Simulation summary

TaNbTiVSe8 (P-1, no. 2) by r2SCAN → density of states within about 0.4 eV of the Fermi level 0.421 states/eV per atom, spin polarisation near the Fermi level 53.03 %, largest spin moment on one atom 1.869 μB
ordered Zr0.5Ti0.5Si (Pmc2_1, no. 26) by PBEsol → density of states within about 0.2 eV of the Fermi level 0.305 states/eV per atom
C49 titanium disilicide (Cmcm, no. 63), (1 1 0) face, film 10.3 angstroms in thickness by rev-vdW-DF2 → density of states within about 0.2 eV of the Fermi level 0.464 states/eV per atom
TiSnS3Se (P3m1), neutral Se-on-Ti antisite, 24-atom cell by HSE06 → calculated widest gap near the Fermi level 0.933 eV, calculated gap between filled and empty levels 0.933 eV